First-principles data

[scalar-relativistic CCSD(T)] an isolated pair of neutral Be and Xe atoms, lowest electronic state found, relative to the separate atoms (remark: not checked against measurements): interaction energy ΔE_int at 2.8 Å = 0.429 eV, interaction energy ΔE_int at 3 Å = 0.259 eV, interaction energy ΔE_int at 3.25 Å = 0.126 eV, interaction energy ΔE_int at 3.5 Å = 0.052 eV, interaction energy ΔE_int at 3.75 Å = 0.013 eV
[scalar-relativistic r2SCAN] isolated Zr⁰–Pb⁰ atom pair, lowest electronic state found, relative to the separate atoms (remark: not checked against measurements; r2SCAN's free Zr atom has a configuration that isn't the lowest in CCSD(T); lacks spin-orbit coupling, which matters here): interaction energy ΔE_int at 1.8 Å = 11.16 eV, interaction energy ΔE_int at 2 Å = 4.025 eV, interaction energy ΔE_int at 2.2 Å = 0.513 eV, interaction energy ΔE_int at 2.4 Å = -1.063 eV, interaction energy ΔE_int at 2.6 Å = -1.839 eV